First-principles data

crystal	space group	case	theory	remark	result
TmNi3As2	C2/m	-	r2SCAN+rVV10	4f moments left out	net magnetic moment μ 0.00 μ_B/atom
ordered GaAl2O5	No. 58	Hg incorporated on the Al sublattice	r2SCAN, against HSE06's band edges	-	energy of the defect's acceptor level (E_VBM = 0) 2.74 eV; trap depth of the deepest defect level, relative to the nearest band edge 2.74 eV; photon energy ħω_max at the maximum of the defect emission band 1.19 eV; classical capture barrier 0.20 eV
ordered Hg0.25Zn0.75Te(210)	No. 31	-	r2SCAN	-	surface energy σ 0.23 J/m²
PdCu	No. 141	-	r2SCAN	-	net magnetic moment μ 0.00 μ_B/atom